compound & symmetry & case & theory & remark & result \\
\hline
Sr3Ir4In4 & I-43m, no. 217 & 193Ir Mössbauer spectrum & r²SCAN & - & Ir Mössbauer ΔEQ -2.21 mm/s; EFG tensor eigenvalue Vzz for Ir -14.3 ×10²¹ V/m²; asymmetry parameter of the electric field gradient at Ir 0.00 \\
monolayer PbI2/Al(110) interface & - & - & r2SCAN+rVV10 with HSE06 band edges & this method failed a lab check: a barrier's change between two contacts, against spectra & n-type barrier height -0.264 eV \\
CaCo5Si3 & Cmcm, no. 63 & - & r2SCAN + SOC & - & magnetocrystalline anisotropy K 0.27 MJ/m³; magnetic anisotropy ΔE 0.042 meV per magnetic atom; magnetic anisotropy field HK 1.5 T; magnetic hardness parameter κ 1.25; theoretical (BH)_max 44 kJ/m³ \\
SrInIrO6 & P-31c, no. 163 & - & HSE06 & - & largest sphere-integrated Ir moment magnitude 0.76 μB \\
PdSi3P2 & P1, no. 1 & electrons in the conduction band & r2SCAN + SOC & The undoped crystal's own electrons and holes change the coefficient by 10 μV/K or more up to 10¹⁸ per cm³ at 300 K, up to 10¹⁹ at 600 K and up to 10²⁰ at 900 K, and the second set's often at heavier doping and lower temperature too. Those values hang on the gap, and on giving electrons and holes the same relaxation time. r2SCAN usually makes a gap too narrow. HSE06 gives these bands a gap of 0.35 eV & (S²σ/τ)_max at T = 600 K subject to abs(S) ≥ 100 μV/K 13 ×10¹⁰ W/(m K² s) \\
CrPt6Ag & P4/mmm, no. 123 & - & r2SCAN + SOC & - & orbital moment of Cr for c-axis magnetisation 0.097 μB \\
Nb2AuAl & P4/mmm, no. 123 & - & r²SCAN & - & Au quadrupolar coupling constant CQ (absolute value) 308 MHz; highest zero-field quadrupole resonance frequency of the Au nuclei 154 MHz \\
KNa3Au2As2 & Pm & - & r²SCAN & - & EFG tensor eigenvalue Vzz for Au -47.0 ×10²¹ V/m²; asymmetry parameter of the electric field gradient at Au 0.44 \\